adsorbed H atom on C2H5-precovered Ru(0001), C2H5 precoverage 5.9 × 10¹⁴ cm⁻², 1.02 nm² surface supercell by rev-vdW-DF2 -> net Bader charge on the adsorbate -0.26 e, work function change on adsorption -0.04 eV, highest harmonic wavenumber of the adsorbate 1134 cm-1